DFT results

formula	system	theory	remark	mean energy of the Zr d level in the conduction band (above the valence band edge) [eV]	bottom of the Zr d level in the conduction band (above the valence band edge) [eV]	top of the Zr d level in the conduction band (above the valence band edge) [eV]	filling of the Zr d level in the conduction band [%]	share on Zr of the Zr d level in the conduction band [%]
Zr-doped InGaZnO₄ (R3m, 4% of Zn sites, 4.9×10²⁰ cm⁻³)	gallium and zinc occupying different crystal layers, neutral dopant superlattice, r2SCAN cell parameters of the undoped host, SOC excluded	LAK on r2SCAN geometries	not checked against measurements	4.69	4.58	4.76	0.0	57
Zn2SnO4 (P4122) with Zr on 12.5% of the Zn sites (3.1×10²¹ cm⁻³)	periodic array of neutral dopants, site beside 4 O, at the undoped r2SCAN lattice, site symmetry 1, no spin-orbit coupling	TASK on r2SCAN geometries	not checked against measurements; the host is distorted throughout the cell; another form is close in energy, and other methods may prefer it	6.32	4.71	9.03	0.0	47